compound & symmetry & case & functional & remark & computed electronic band gap [eV] & lab value \\
\hline
GeSi₅ & P3m1 & (112̄0) surface plane, film thickness: 5.8 Å, termination: H & HSE06@PBE & - & 2.15 & - \\
Sc₂O₃ & R3̄ & - & HSE03 & - & 5.68 & Sc2O3 (cubic, Ia-3): band gap 6.0 eV \\
Al₃BAs₄ & R3m & - & DFT-HSE06 & - & 1.15 & - \\
ZnS & P4₂/mnm & - & HSE06@PBE & - & 3.45 & ZnS (sphalerite, F-43m): band gap 3.6 eV \\
Ta₄ZnNiSe₁₀ & - & two-dimensional structure & DFT-PBE & - & 0.00 & - \\
tetragonal ZrOS & P4/nmm & (100) surface, 3.6 Å film & HSE06@PBE & - & 3.30 & - \\
SnSiO4 & Pmn21 & (100) surface, 5.9 Å film & HSE06@PBE & - & 3.09 & - \\
zincblende SnC & - & (110) surface plane, film thickness: 5.4 Å, termination: H & DFT-PBE & - & 2.36 & - \\
ZrSiN₂F₂ & - & (010) thin film, thickness: approx. 7 Å, indexing: ordered cell, substitution: Br for outermost F & PW91 & - & 2.80 & - \\
SnCSi₂O₈ & C2 & - & HSE06@PBE & - & 4.76 & - \\
ordered In₀.₅Ga₀.₅N & - & (010) thin film, thickness: approx. 12 Å, indexing: ordered cell, substitution: Sc for outermost In & rSCAN & - & 1.29 & - \\
BeSnAs₂ & R3m & (112̄0) surface plane, 8.0 Å thick film & DFT-HSE06 & - & 0.93 & - \\
ordered Ga₀.₈Al₀.₂As₀.₈Sb₀.₂ & Cm & (010) surface plane, 6.1 Å thick film & DFT-PBEsol & doubtful: the gap is so narrow that the bands may be crossed or inverted & 0.10 & - \\
Y₂O₃ & R3̄c & (0001) surface plane, 7.5 Å thick film & DFT-PBEsol & - & 2.87 & bulk Y2O3 (Ia-3): band gap 5.6 eV (approximate) \\
PbF₂ & Fm3̄m & (111) surface plane, 6.9 Å thick film & DFT-HSE06 & - & 5.80 & bulk PbF2 (CaF2 type, Fm-3m): band gap 5.0 eV (approximate) \\
AlN & - & (110) thin film, approximately 11 Å thick & DFT-r2SCAN & - & 3.09 & - \\